DFT results

PBE gives tetragonal HfZrB2 [P4/mmm] a bulk modulus K of 167 GPa.
PBE predicts that tetragonal Sn5SSeTe3 [I4mm] (remark: doubtful: the gap is so narrow that the bands may be crossed or inverted) has a theoretical direct band gap of 0.174 eV.
PBEsol predicts that cubic Ba2HfZrO6 [Fm-3m] (remark: doubtful) has an orientationally averaged effective hole mass (harmonic average) of 1.162 mₑ.
PBE predicts that rhombohedral SrZrPt2Bi2 [R3m] has a wavenumber of the lowest-lying optical phonon at the Brillouin zone centre (negative if imaginary) of 51.37 cm^-1.
HSE06@PBE predicts that a free-standing 2D crystal of Mg2SnBr6 (both in-plane lattice constants changed by -3%) has an E_vac − E_CBM of 3.23 eV.
TPSS predicts that rhombohedral Pb5C3Ge2 [R3m] (remark: doubtful: it includes the strain energy of another functional's geometry) has an E_form of 1.06 eV/atom.
LAK predicts that rhombohedral sodium indate [R-3m] (+2% [11-20] uniaxial strain, lateral dimensions fixed) (remark: doubtful) has an orientationally averaged effective hole mass (harmonic average) of 1.738 mₑ.
PBEsol predicts that monoclinic ZrTi2CrC4 [C2/m] has a N(E) within ~0.2 eV of EF of 0.443 states/eV per atom, a spin polarization around the Fermi energy of 41.75 % and a max. atomic spin moment ms of 1.250 μ_B.